DFT results

TiTa2NiAl8 in Pmm2 by DFT (r2SCAN) -> density of states within about 0.4 eV of the Fermi level 0.449 states/eV per atom
Mn3N2 in I4/mmm, -3% [001] uniaxial strain by DFT-PBEsol (remark: not the ground state) -> volume 9.2 Å³/atom
AuIn2SnBi in P3m1 by DFT-PBEsol -> density of states within about 0.2 eV of the Fermi level 0.483 states/eV per atom
ScAgSi2 in P4/nmm by PET-OMat-S (machine-learned potential) -> volume 17.1 Å³/atom
In2GaSb3 in C2/m, C2/m configuration by BEEF-vdW (remark: doubtful: it includes the strain energy of another functional's geometry) -> energy of formation 0.07 eV/atom
TiCoSi in P-62m, sheared by +1.5% between the [11-20] and [0001] axes by DFT (r2SCAN) -> mean distance to the nearest neighbour 2.394 Å, shortest distance from Co to its first shell of neighbours 2.312 Å, longest distance from Co to its first shell of neighbours 2.947 Å
YZn2Sn2 in P4/nmm by HSEsol -> theoretical band gap 0.00 eV
CaAg2PbSSe3 in P1, at a pressure of 0.5 GPa by DFT (r2SCAN) -> theoretical band gap 0.00 eV
CaPb2Te3 in C2/m by DFT-PBEsol -> theoretical band gap 1.22 eV
ordered GaSe0.5S0.5 in Cm, -2% [100] uniaxial strain by r²SCAN+D3(BJ) -> volume 23.6 Å³/atom
C24H16F4I2N2 in P-1, +1.2% [010] uniaxial strain by rVV10 (remark: doubtful) -> hole mass (harmonic mean over directions) 3.345 m_e
V2Si in I4/mcm by SG4 -> theoretical band gap 0.00 eV
MoP2 in C2/m by rev-vdW-DF2 -> density of states within about 0.2 eV of the Fermi level 0.247 states/eV per atom
Pd2PtCd2O8 in C2/m by DFT (r2SCAN) -> lattice constant a 10.82 Å, lattice constant b 6.109 Å, lattice constant c 5.249 Å, density 7.690 g/cm³, mean distance to the nearest neighbour 2.036 Å, β of the conventional cell 108.7 °
HfTi3MoSe10 in P3m1 by hybrid DFT (HSE06) -> theoretical band gap 0.00 eV
Y2CoCrO6 in R-3, in the unit cell of La2CoCrO6 by BEEF-vdW -> largest spin moment on one atom 2.722 μB
PdGeS in Pca21 by hybrid DFT (HSE06) -> lattice constant a 5.876 Å, lattice constant b 5.941 Å, lattice constant c 5.841 Å, density 6.877 g/cm³, mean distance to the nearest neighbour 2.346 Å, shortest distance from Ge to its first shell of neighbours 2.292 Å
Sr5Cd in P4/mmm by DFT (r2SCAN) -> theoretical band gap 0.00 eV
NaFeAlH6 in P312 by DFT (r2SCAN) (remark: doubtful) -> hole mass (harmonic mean over directions) 6.345 m_e
ZrCo6P4 in P-6m2, +2.4% biaxial strain in (10-10), no Poisson relaxation by DFT (LDA) -> density of states within about 0.4 eV of the Fermi level 0.723 states/eV per atom
ilmenite CdSnO3, -2.4% [1-100] uniaxial strain by DFT (r2SCAN) -> volume 12.9 Å³/atom
W3Se3S2Te in Cm, sheared by +6.75% between the [100] and [010] axes by r²SCAN+rVV10 -> onset of strong absorption (10 per μm) 1.895 eV, reflectance at 589 nm 39.83 %, refractive index at 589 nm 4.318, extinction coefficient at 589 nm 0.652, refractive index at 193 nm 2.133, extinction coefficient at 193 nm 2.311
C2N2O6S2 in C2/c, at a pressure of 3 GPa by PET-OMat-S+D3(BJ) (machine-learned potential) -> volume 11.5 Å³/atom
ordered Si0.5Ge0.5O2 in P21/c, in the unit cell of TiGeO4 by HSEsol -> theoretical smallest direct gap 2.950 eV
MgS in P3m1 by hybrid DFT (HSE06) (remark: doubtful: it includes the strain energy of another functional's geometry) -> energy of formation -1.55 eV/atom; vs expt.: MgS (Fm-3m): formation enthalpy = -347 kJ/mol (298 K)
Pb2NiF6 in P-3m1 by rSCAN -> theoretical band gap 2.99 eV
In4BAs4Sb in R3m by MACE-MPA-0 (machine-learned potential) -> elastic constant C44 17.78 GPa, Poisson's ratio (Hill average) 0.346, Vickers hardness (empirical estimate) 2.887 GPa, longitudinal speed of sound in a polycrystal 3.906 km/s, transverse speed of sound in a polycrystal 1.896 km/s, elastic Debye temperature 209.3 K
LaIr2In9 in P6/mmm by MACE-MPA-0 (machine-learned potential) -> bulk modulus 68 GPa
Zr2TiGe6 in C222 by PET-OMat-S (machine-learned potential) -> energy of formation -0.48 eV/atom
SrSn3Ti4O12 in Amm2 by DFT-PBEsol (remark: doubtful) -> hole mass (harmonic mean over directions) 0.743 m_e
BaSrAgBi in F-43m by hybrid DFT (HSE06) -> energy of formation -0.73 eV/atom
ordered Ba0.5Ca0.5Mn2As2 in Pm, +2% biaxial strain in (001), no Poisson relaxation by DFT (r2SCAN) -> density of states within about 0.2 eV of the Fermi level 0.407 states/eV per atom, largest spin moment on one atom 3.881 μB